- MoO2Cl2·H2O (Pmn2_1, #31): r²SCAN+rVV10 electron mass (along b) 1.2 m_e, electron mass (along a) 30 m_e
- UTiO5 (C2/c): r2SCAN meta-GGA electron mass (along c) 7.1 m_e, electron mass (along b) 7.2 m_e
- Li2Mn3I8 (R-3m): r²SCAN+U+rVV10 electron mass (in the ab plane) 1.3 m_e
- C10H12N6O2 (P2_1/c, #14): r²SCAN+rVV10 electron mass (along a) 2.4 m_e, electron mass (normal to the ab plane) 8.0 m_e, electron mass (along b) 50 m_e
- CrCsO3Cl (Pnma, #62): r2SCAN meta-GGA electron mass (along a) 8.2 m_e, electron mass (along c) 8.8 m_e, electron mass (along b) 19 m_e
- H5O2BF4 (P2_1/c, #14): r²SCAN+rVV10 electron mass (at 2° from the normal to the bc plane) 0.61 m_e, electron mass (across that direction) 0.60 m_e
- C7H5Cl2NO2 (P212121): r²SCAN+rVV10 electron mass (along b) 3.4 m_e, electron mass (along a) 22 m_e
- HfInAgTe3 (P2_1/m, #11): r²SCAN+rVV10 electron mass (along b) 0.39 m_e, electron mass (at 4° from the normal to the ab plane) 1.2 m_e, electron mass (at 4° from a) 1.7 m_e
- RhGeSe (P2_1, #4): r2SCAN meta-GGA electron mass (at 3° from c) 0.47 m_e, electron mass (at 3° from the normal to the bc plane) 1.3 m_e, electron mass (along b) 3.3 m_e
- C48H26S2 (C2): r²SCAN+rVV10 electron mass (along [101]) 2.1 m_e, electron mass (along b) 40 m_e
- VCuKBr5 (C2/c, #15): r²SCAN+U+rVV10 electron mass (along b) 1.7 m_e, electron mass (at 9° from [101]) 3.5 m_e, electron mass (at 16° from [10−1]) 6.2 m_e
- HoDyK2Se4 (P2/m, #10): r²SCAN+rVV10 electron mass (along b) 0.45 m_e, electron mass (at 2° from a) 0.46 m_e, electron mass (at 2° from the normal to the ab plane) 0.72 m_e